Within HSE06 on r2SCAN geometries, a Zn atom (neighbours O at 1.91, 1.95, 2.03 and 2.05 Å; H at 1.79 Å; nearest metal Ga at 3.05 Å; 1.79 Å from the defect) at interstitial H (charge 0; as H on metal; nearest metals Zn at 1.8 Å, Zn at 2.0 Å, In at 2.3 Å, Ga at 2.7 Å and Ga at 3.1 Å) in InGaZnO$_{4}$ quenched into the amorphous state at 270 K ps⁻¹ (remark: a learned potential made the glass; this form is never the stable one in HSE06) is found to have a l = 0 component of the spin population in the atom's PAW augmentation sphere of -0.016 electrons, a p component of the local spin magnetization in the PAW sphere of -0.006 electrons and a d contribution to the atomic spin moment inside the PAW sphere of 0.064 electrons.